Calculated properties

PBEsol predicts that GaAlSb2 (R3m) has a mean atomic volume of 28.8 Å³/atom.